Calculated properties

Q: What does revPBE give for KScPb2O6 (space group Amm2) (pressurized to 12 GPa) (remark: doubtful: the gap is so narrow that the bands may be crossed or inverted)?
A: The calculated band gap is 0.12 eV.

Q: What does WC give for PbCdSe2 (space group P4/mmm)?
A: The calculated band gap is 0.00 eV.

Measurements on YS (Fm-3m) at ambient pressure find a band gap of 0 eV (a metal, no gap).
Task: estimate the WC result for rocksalt YS (pressurized to 4.5 GPa).
Answer: calculated band gap 0.00 eV

Q: What does HSE06 give for GeZr2O6 (space group C2)?
A: The calculated band gap is 6.09 eV.

Q: What does HSE06@PBE give for Li2TaNbO6 (space group R3) ((0001) plane strained biaxially by +0.75%)?
A: The calculated band gap is 5.99 eV.

Task: estimate the PBE result for Lu2SSe2 (space group P-6m2).
Answer: calculated band gap 1.04 eV

Task: estimate the GLLB-SC result for a two-dimensional crystal of W3S5Se (uniaxially strained by +1.5% along a shortest lattice vector).
Answer: calculated band gap 2.21 eV

Task: estimate the HSE06 result for In4Te2SeS (space group P3m1) (-1.5% biaxial strain in the (0001) plane, other dimensions held).
Answer: calculated band gap 0.75 eV

Task: estimate the PBEsol0 result for ordered Hf0.25Zr0.75O2 (space group P-4m2) ((001) plane strained biaxially by +1.6%).
Answer: calculated band gap 6.15 eV

Q: What does LDA give for Mg2SiGeO6 (space group Cm) (+3.38% shear strain between [010] and [100])?
A: The calculated band gap is 3.23 eV.

Task: estimate the PBE0 result for MgSnSi2O7 (space group C2).
Answer: calculated band gap 5.88 eV

Measurements on CsH (Fm-3m) find a band gap of 4.4 eV (at zero pressure).
Q: What does PBE0 give for B2 CsH (strained +2.25% in shear between [110] and [001])?
A: The calculated band gap is 4.17 eV.

In experiments on Ta2O5 (phase not stated), the band gap is 4.2 eV (300 K).
Task: estimate the PBEsol result for B-Ta2O5 (space group C2/c).
Answer: calculated band gap 3.00 eV

When unstrained SrTiO3 (cubic perovskite, Pm-3m) is measured, the band gap is 3.3 eV (indirect, approximate).
Task: estimate the GW (G0W0@LDA) result for cubic SrTiO3 ((001) plane strained biaxially by +1%).
Answer: calculated band gap 3.30 eV

Q: What does rev-vdW-DF2 give for Pt2Pd2GeSi3 (space group Pm) ((001) biaxial strain, ε∥ = -2.4%, ε⊥ = 0)?
A: The calculated band gap is 0.00 eV.

Q: What does HSE06@PBE give for CdSnSi2O6 (space group C2/c)?
A: The calculated band gap is 4.13 eV.